Computed values

bare TiN(100) surface, C atom (bonded to 2 H and 2 C; one of 2 alike) of intact adsorbed BuNH2, adsorbed at a surface density of 0.86 × 10¹⁴ per cm² by r2SCAN ΔSCF on r2SCAN+rVV10 geometries (remark: its lab check passed, but had no case like this; the hole is probably overscreened in this small cell) => C 1s core-level binding energy relative to EF (calibrated against one experimental peak) 286.55 eV
Co (0001), bare, reaction MoO2Cl2 → MoO2Cl* + Cl* at a full inhibitor layer of acetylacetone (enol) (bound by Hacac → C5H7O2* + ½ H2; 2.7 per nm²), 1.47 nm² supercell, gas pressure 10 Pa by transition-state theory on rev-vdW-DF2//r2SCAN+rVV10 (remark: not checked against measurements; from a constrained structure, not a true saddle; the adsorbed precursor is ionized, so this holds only at about one per cell; the top may be a constrained point on the way into the layer; with estimated vibrations) => log10 k_fwd (k_fwd in s⁻¹, adsorbed reactant) at 400 °C 8.1
reaction CH2CCHC(CH2)O* + O* → CH2C(O)CHCCH* + OH* on the Mo(110) surface by rev-vdW-DF2 => carbon-hydrogen distance in the activated complex (bond being broken) 1.50 angstrom, hydrogen-oxygen distance in the activated complex (bond being formed) 1.24 angstrom, transition-state imaginary-mode wavenumber with immobile slab atoms, sign dropped 1452 1/cm, net QTAIM charge on the adsorbate in the transition state -2.84 e, zero-point energy correction to the forward activation energy -0.14 eV
interstitial O near the a-HfO2/a-InGaZn4O7 interface, 3.1 Å into the amorphous InGaZn4O7 from interface 1, bonded to 1 Ga + 1 In + 2 Zn at charge 0, bonded to 1 Ga + 1 In + 2 Zn at charge -2 by HSE06 (remark: one site in one model; shallow levels aren't counted; includes a wider rearrangement of the stack) => stable charge state at the VBM of amorphous InGaZn4O7 0.00 e, thermodynamically stable charge state for EF at the a-InGaZn4O7 CBM -2 e
neutral S atom interacting with a neutral Ba atom in vacuum, lowest electronic state found, relative to the separated-atom limit by scalar-relativistic r2SCAN (remark: not checked against measurements) => interaction energy ΔE_int at 1.2 Å 77.65 eV, interaction energy ΔE_int at 1.3 Å 51.52 eV, interaction energy ΔE_int at 1.4 Å 33.89 eV, interaction energy ΔE_int at 1.5 Å 21.65 eV, interaction energy ΔE_int at 1.6 Å 13.32 eV, interaction energy ΔE_int at 1.8 Å 3.281 eV
dicobalt hexacarbonyl tert-butylacetylene adsorbed on bare CoSi2(111), ending in a Si-Co-Si trilayer, non-dissociative adsorption, θ = 0.91 nm⁻² by r2SCAN+rVV10 => surface distortion energy 0.01 eV, adsorbate strain energy (distortion/interaction analysis) 0.01 eV, interaction term of the adsorption energy, with adsorbate and surface in their deformed geometries -0.91 eV, non-local van der Waals contribution to the adsorption energy -0.75 eV
a-In–Ga–Zn–O with cation ratio In:Ga:Zn = 4:2:3, In atom (bonded to 6 O; 3.59 Å from the defect) at interstitial H (charge -1; as H on metal; nearest metals In at 1.8 Å, In at 2.0 Å, Ga at 2.1 Å, In at 2.6 Å and In at 3.5 Å) by r2SCAN (remark: such values missed their lab check, which had only other elements; a learned potential made the glass; usually not the lowest form at this charge) => ¹¹⁵In quadrupole coupling C_Q (eQV_zz/h) 179 MHz, EFG asymmetry parameter η 0.40
amorphous Si3N4 bearing 4.3 NH2 groups and 4.3 NH groups per square nanometer, surface Si atom (bonded to 3 N, and to F of the adsorbate; 1.8 Å below the adsorbate-free surface's top heavy atom) beside reacted hexafluorobutadiene (split into C4F5 (on N) and F (on Si)), adsorbed at a surface density of 0.86 × 10¹⁴ per cm² by HSE06 ΔSCF on r2SCAN+rVV10 geometries (remark: its lab check passed, but had no case like this; one small patch, and a learned potential made the glass; the surface is metastable, as it has a lower form; other products may be lower) => Si 2p3/2 core-electron binding energy (CEBE) from the adsorbate-free substrate's vacuum level on a scale anchored to one measured line 105.89 eV, Si 2p3/2 relative binding energy (substrate line set to zero) 0.62 eV